Simulation summary

r2SCAN run on L21 AlCo2Mn finished: bulk modulus = 198 GPa
r2SCAN run on orthorhombic AlPdPt2Ti3Zn2 in Amm2 finished: shear modulus = 78.4 GPa, Young's modulus = 203 GPa, Poisson ratio = 0.30, density = 9.77 g/cm³, hydrostatic bulk modulus = 165 GPa, universal anisotropy index = 0.08
r2SCAN+rVV10 run on monoclinic fluoranil in P2_1/c finished: mean Bader basin volume (C) = 7.3 Å³, mean Bader basin volume (O) = 16.4 Å³, mean Bader basin volume (F) = 15.0 Å³
r2SCAN run on cubic Ca6NbO8 in Fm-3m finished: bulk over shear modulus = 1.54, longitudinal sound speed = 7.59 km/s, transverse sound speed = 4.48 km/s, mean sound speed = 4.96 km/s, Debye temperature = 609 K, minimum lattice thermal conductivity = 1.6 W/(m K)
r2SCAN run on tetragonal IrNi2Zr in P4/mmm finished: log moment slope with log volume = 7.53, hydrostatic bulk modulus = 210 GPa
r2SCAN run on YZnSi in P-6m2 finished: electrons per atom (filled shells, Y 4d) = 2.3, band centre from the Fermi level (filled shells, Y 4d) = -2.25 eV, electrons per atom (filled shells, Zn 3d) = 9.9, band centre from the Fermi level (filled shells, Zn 3d) = -7.77 eV, electrons per atom (filled shells, Si 3p) = 3.6, band centre from the Fermi level (filled shells, Si 3p) = -2.80 eV
r2SCAN run on hexagonal AsB2GeNb4 in P-6m2 finished: shear modulus = 112 GPa, Young's modulus = 280 GPa, Poisson ratio = 0.26, density = 7.53 g/cm³, hydrostatic bulk modulus = 191 GPa, universal anisotropy index = 0.73
HSE06 run on rhombohedral Li4Se8Sn3 in R-3m finished: theoretical least direct gap = 1.20 eV, theoretical band gap with spin-orbit coupling = 1.07 eV, theoretical least direct gap with spin-orbit coupling = 1.11 eV
r2SCAN run on FePdAu in Cmcm finished: magnetisation = 0.90 T, spin polarisation at Fermi level = -62 %
r2SCAN shifted to the HSE06 gap run on Be2GeSiP4 in I-4 finished: theoretical onset above band gap = 1.01 eV, onset of direct absorption at 10 per μm = 3.55 eV, direct absorption at 589 nm = 0.10 per μm, efficiency of an ideal solar cell 0.5 μm thick by direct absorption = 7.6 %
r2SCAN run on YRuRhSi2 in I-4m2 finished: bulk modulus = 164 GPa
r2SCAN+U run on tetragonal FeO10Si4Zn in P4/ncc finished: net moment = 0.00 μB/atom